At the PBEsol level, LaInSe₂ (#31) shows a lowest zone-center optical phonon frequency (negative if imaginary) of 42.44 1/cm.
According to HISS, MgRuGa (I4mm) has a lowest zone-center optical phonon frequency (negative if imaginary) of 166.2 1/cm.